We ran DFT (LDA) on Sc substituting for Ba (12-fold site) in Ba3SrNb2O9 [P-3m1] (1 in 9) (remark: doubtful: it includes the strain energy of another functional's geometry) and found that its substitution energy E<sub>sub</sub> is 1.85 eV.
When a nitrogen substitutional on sulfur (site 1 of 4) in 6R-TaS<sub>2</sub> (1/16 substitution) is calculated with r2SCAN+D3(BJ) (remark: doubtful: the cells may differ in a second way, such as a distortion that only some of them made, so their differences needn't come from the stated change), the substitution energy E<sub>sub</sub> is 0.51 eV.
We ran hybrid DFT (HSE06) on In substituting for Zn in ZnO2 [Pa-3] (1 in 16) and found that its substitution energy E<sub>sub</sub> is 0.42 eV.
We ran DFT (r2SCAN) on Si substituting for As in MnPd5As [P4/mmm] (1 in 4) and found that its substitution energy E<sub>sub</sub> is -0.64 eV.
When a manganese substitutional on silver in AgAlSiSe<sub>4</sub> [I-4] (1/5 substitution) is calculated with DFT (PBEsol), the substitution energy E<sub>sub</sub> is 0.93 eV.
We ran WC on Ga substituting for Cu in Cu2Al3 [P-3m1] (1 in 12) (remark: doubtful: it includes the strain energy of another functional's geometry) and found that its substitution energy E<sub>sub</sub> is 1.56 eV.
When a bismuth substitutional on copper in stannite Cu<sub>2</sub>HgGeS<sub>4</sub> (1/8 substitution) is calculated with PBEsol+D3(BJ) (remark: doubtful: it includes the strain energy of another functional's geometry), the substitution energy E<sub>sub</sub> is 2.82 eV.
When an iodine substitutional on sulfur in NaLiH<sub>2</sub>S<sub>2</sub> [C2] (1/8 substitution) is calculated with SOGGA (remark: doubtful), the substitution energy E<sub>sub</sub> is 1.73 eV.
When a germanium substitutional on indium (6-fold site) in MgIn<sub>2</sub>O<sub>4</sub> [Imma] (1/8 substitution) is calculated with DFT (LDA) (remark: doubtful: it includes the strain energy of another functional's geometry), the substitution energy E<sub>sub</sub> is 0.19 eV.
We ran r2SCAN+D3(BJ) on a niobium substitutional on tantalum in LaLu<sub>2</sub>TaO<sub>7</sub> [Cmcm] (1/4 substitution) and found that its substitution energy E<sub>sub</sub> is 0.81 eV.
We ran DFT (PBEsol) on an arsenic substitutional on sulfur (site 2 of 3) in AlPS<sub>3</sub>Se [P1] (1/18 substitution) and found that its substitution energy E<sub>sub</sub> is 1.97 eV.
We ran r2SCAN+rVV10 on a rubidium substitutional on francium in FrScSe<sub>2</sub> [P6<sub>3</sub>/mmc] (1/8 substitution) and found that its substitution energy E<sub>sub</sub> is -0.09 eV.
When a gallium substitutional on aluminum (5-fold site) in Ca<sub>2</sub>Pt<sub>4</sub>Al<sub>3</sub>Si [P-4m2] (1/12 substitution) is calculated with r2SCAN+D3(BJ)-ATM, the substitution energy E<sub>sub</sub> is 0.28 eV.
We ran r2SCAN+SOC on an indium substitutional on lead in Pb<sub>2</sub>TiNbO<sub>6</sub> [Fm-3m] (1/8 substitution) and found that its substitution energy E<sub>sub</sub> is -0.37 eV.
We ran hybrid DFT (HSE06) on a chlorine substitutional on iodine (3-fold site) in SrI<sub>2</sub> [Pbca] (1/16 substitution) and found that its substitution energy E<sub>sub</sub> is -0.84 eV.
We ran hybrid DFT (HSE06) on Sn substituting for Ga (next to 8 Ga and 4 La) in LaScGa6 [P4/mmm] (1 in 24) and found that its substitution energy E<sub>sub</sub> is 0.06 eV.
We ran r2SCAN+rVV10 on a carbon substitutional on silicon (site 1 of 7) in Sn<sub>4</sub>Ge<sub>5</sub>Si<sub>7</sub> [Cm] (1/14 substitution) and found that its substitution energy E<sub>sub</sub> is 2.08 eV.
When a hafnium substitutional on tungsten in TaW<sub>2</sub>Mo<sub>2</sub> [R-3m] (1/14 substitution) is calculated with N12 (remark: doubtful: it includes the strain energy of another functional's geometry), the substitution energy E<sub>sub</sub> is 0.08 eV.
We ran MACE-MPA-0 (machine-learned potential) on a cadmium substitutional on gold in Sr<sub>3</sub>Pt<sub>7</sub>Au<sub>2</sub> [C2/m] (1/6 substitution) and found that its substitution energy E<sub>sub</sub> is -0.17 eV.
When a titanium substitutional on vanadium in V<sub>4</sub>AlSe<sub>8</sub> [F-43m] (1/8 substitution) is calculated with DFT (PBEsol), the substitution energy E<sub>sub</sub> is -0.93 eV.
When Si substituting for C in Zr3AlC2 MAX phase [P63/mmc] (1 in 16) is calculated with vdW-DF-cx (remark: doubtful: it includes the strain energy of another functional's geometry), the substitution energy E<sub>sub</sub> is 2.73 eV.
When a tellurium substitutional on iodine in Li<sub>3</sub>ClI<sub>2</sub> [Imm2] (1/10 substitution) is calculated with DFT (PBEsol), the substitution energy E<sub>sub</sub> is 2.54 eV.
When a fluorine substitutional on oxygen (4-fold site) in Zr<sub>3</sub>SiO<sub>8</sub> [I-42m] (1/32 substitution) is calculated with DFT (PBEsol), the substitution energy E<sub>sub</sub> is 1.78 eV.
We ran rVV10 on a bismuth substitutional on palladium (site 3 of 3) in vysotskite (PdS) [P4<sub>2</sub>/m] (1/16 substitution) (remark: doubtful: it includes the strain energy of another functional's geometry) and found that its substitution energy E<sub>sub</sub> is 0.54 eV.
We ran DFT (r2SCAN) on a silver substitutional on copper in K<sub>5</sub>CuSb<sub>2</sub> [R-3m] (1/4 substitution) and found that its substitution energy E<sub>sub</sub> is -0.29 eV.
When a sodium substitutional on lithium (site 1 of 2) in Li<sub>2</sub>BeSiTe<sub>4</sub> [I-4] (1/8 substitution) is calculated with PET-OMat-S+D3(BJ) (machine-learned potential), the substitution energy E<sub>sub</sub> is 0.55 eV.
We ran hybrid DFT (HSE06) on Cd substituting for Tl in TlTe [C2/c] (1 in 16) and found that its substitution energy E<sub>sub</sub> is -0.34 eV.
We ran DFT (r2SCAN) on an arsenic substitutional on selenium (site 2 of 2) in InAlSe<sub>2</sub> [Cc] (1/16 substitution) (remark: doubtful: it relaxed to a cell whose proportions differ from the given one's by over 8%) and found that its substitution energy E<sub>sub</sub> is 1.74 eV.
When Au substituting for Ag in Zr4Ag [I4/mmm] (1 in 5) is calculated with r2SCAN+SOC (remark: doubtful: it includes the strain energy of another functional's geometry), the substitution energy E<sub>sub</sub> is -1.16 eV.
We ran hybrid DFT (HSE06) on a cerium substitutional on yttrium in zircon-type YVO<sub>4</sub> (1/6 substitution) (remark: doubtful: it includes the strain energy of another functional's geometry) and found that its substitution energy E<sub>sub</sub> is -0.26 eV.
We ran vdW-DF2 on an antimony substitutional on tin in SrMg<sub>6</sub>Sn<sub>2</sub> [P4/mmm] (1/8 substitution) (remark: doubtful: it includes the strain energy of another functional's geometry) and found that its substitution energy E<sub>sub</sub> is -0.38 eV.
We ran WC on a sodium substitutional on barium in Ba<sub>2</sub>Nb<sub>5</sub>O<sub>9</sub> [P4/mmm] (1/4 substitution) (remark: doubtful: it includes the strain energy of another functional's geometry) and found that its substitution energy E<sub>sub</sub> is 2.38 eV.